Simulation summary

| Crystal | Case | Method | Remark | Intrinsic activation barrier (referenced to the adsorbed reactants) [eV] | E_TS (relative to separated reactants) [eV] | Activation energy of the reverse reaction starting from the adsorbed products [eV] |
|---|---|---|---|---|---|---|
| α-cristobalite SiO2(101) with 4.9 OCH3 per nm² | etch step (*O)3Si(OCH3) + HF(g) + HF(g) → (*O)2SiF(OCH3) + *OH + HF(g) (HF breaking the Si-O back bond, with a second HF as the proton's relay), 1.63 nm² cell | r2SCAN+rVV10 | this method missed its lab check on barriers | 1.15 | 0.10 | 0.25 |